First-principles data

With ωB97M-V//ωB97X-D3(BJ), we obtain for the gas-phase dissociation SeMe(iPr)⁻ (in loosely held pieces) → Se(iPr) + CH3⁻ (remark: not checked against measurements; the ion is at best metastable) a 0 K dissociation energy of 2.01 eV.
Calculations on the aqueous cleavage of the Si-N bond of Si(NH2)3-NHSi(NH2)3 (a cluster model of silicon nitride) by water (helped by H3PO4) (3 further explicit waters, etchant at 1 mol/L, associative path) with LC-ωPBE-D3(BJ)/SMD//B3LYP-D4 (remark: this method missed its lab check) yield a relative Gibbs energy of TS4 (Si-N bond breaking, 25 °C, separated reactants set to zero) of -46.4 kJ/mol and a relative free energy of the product complex (PC) at 25 °C, with the sum of the isolated reactants set to zero of -123.8 kJ/mol.
In experiments on PbTe (Fm-3m), the band gap is 0.31 eV (rock salt, 300 K). With r²SCAN, we obtain for PbTe (Fm-3m) (remark: on a k-mesh that may miss the band edges) a theoretical band gap of 1.09 eV.
With transition-state theory on r²SCAN+rVV10, we obtain for the reaction RuCp2 → C10H9Ru* + H* (by C-H scission; RuCp2 = bis(cyclopentadienyl)ruthenium) on bare NiAl(110) surface (surface cell area 0.92 nm², p = 10 Pa) (remark: this method missed its lab check on sticking probabilities; assumes that the H is carried off) a log10 of the net rate per site in s⁻¹ at 150 °C, ignoring competing reactions of -0.1, a log10 of the net rate per site in s⁻¹ at 250 °C, ignoring competing reactions of 0.0, a log10 of the net rate per site in s⁻¹ at 350 °C, ignoring competing reactions of 0.1 and a log10 of the net rate per site in s⁻¹ at 450 °C, ignoring competing reactions of 0.2.
With scalar-relativistic r²SCAN, we obtain for an isolated pair of neutral B and Tl atoms (lowest electronic state found, the interaction energy over the bare nuclei's repulsion) (remark: not checked against measurements; lacks spin-orbit coupling, which matters here) a screening function at r = 1.4 Å of 0.00199, a screening function at r = 1.5 Å of 0.00119, a screening function at r = 1.6 Å of 0.000602, a screening function at r = 1.8 Å of -0.000146 and a screening function at r = 2 Å of -0.000517.
Calculations on one Kr atom in amorphous SiO2 of ordinary density, built by bond switching with transition-state theory on r²SCAN+rVV10 (remark: this method missed its lab check on average over such films; the glass is a bond-switching model; uncertain by an order of magnitude or more; this model of silica is too open, and so too permeable) yield a log10 of the permeation coefficient in mol/(m·s·Pa) (low-pressure limit, 25 °C, median of 5 cells) of -40.1, a log10 of the permeation coefficient in mol/(m·s·Pa) (low-pressure limit, 200 °C, median of 5 cells) of -30.6, a log10 of the permeation coefficient in mol/(m·s·Pa) (low-pressure limit, 400 °C, median of 5 cells) of -25.8 and a log10 of the permeation coefficient in mol/(m·s·Pa) (low-pressure limit, 900 °C, median of 5 cells) of -20.9.
Calculations on MoF(OH)⁻ formation by electron attachment to gas-phase MoF2(OH) with loss of a neutral fluorine atom with ωB97M-V//ωB97X-D3(BJ) (remark: not checked against measurements; a ground state's spin is unsure) yield a 0 K thermochemical threshold energy of 4.64 eV.
Calculations on MoOI2(ads) → MoI2(ads) + O(ads) on Si-terminated Mo3Si(110) with rev-vdW-DF2 (remark: this method puts whole depositions too far uphill) yield an energy of reaction with all species adsorbed separately of 0.26 eV.